Calculated properties

Formula & Space group & System & Functional & Remark & Result \\
\hline
Lu2BaO3 & P-3m1 & - & HSEsol+SOC & - & average DOS within approximately ±0.2 eV of the Fermi level 0.193 states/eV per atom; Voigt–Reuss–Hill shear modulus 66.42 GPa; Hill-averaged Young's modulus 153.5 GPa; elastic stiffness coefficient c11 147.2 GPa; elastic stiffness coefficient c12 10.86 GPa; elastic stiffness coefficient c13 48.51 GPa \\
TaHf3N & Pm-3m & - & SOGGA & - & atomic volume 17 Å³/atom \\
Ir3V2 & I4/mmm & - & DFT (PBEsol) & - & formation energy -0.2 eV per atom \\
RuBa2H6 & Fm-3m & - & PET-OMAD-S (machine-learned potential) & - & formation energy -0.6 eV per atom \\
SiGe & Imm2 & - & optB88-vdW & - & calculated Eg^dir 1.271 eV \\
BiMg4Sr2Sb3 & Amm2 & - & DFT (PBEsol) & - & formation energy -0.6 eV per atom \\
Zn2Au2Ba3As4 & P-3m1 & uniaxial strain ∥ [1-100]: +3%, transverse dimensions constant & DFT (PBEsol) & - & strain energy 7.556 meV atom⁻¹; σ (uniaxial, tension positive) 3.133 GPa \\
NiMn3As & P-4m2 & - & hybrid DFT (HSE06) & - & calculated E_gap 0.0 eV \\
InScN2 & P2/m & - & DFT (r2SCAN) & without LO-TO splitting & highest Γ-point phonon frequency 614 cm⁻¹ \\
LaCsO2 & R3m & - & DFT (r2SCAN) & - & a-axis lattice constant 3.754 Å; c lattice constant 20.91 Å; density ρ 5.932 g/cm^3; mean NN distance 2.622 Å \\
Cd2Na2Cs2Te3Se & C2 & - & DFT (PBEsol) & doubtful & average ε∞ 6.038; directionally averaged long-wavelength refractive index 2.457 \\
PtZrTiSe6 & P312 & - & rVV10 & without LO-TO splitting & highest Γ-point phonon frequency 236 cm⁻¹ \\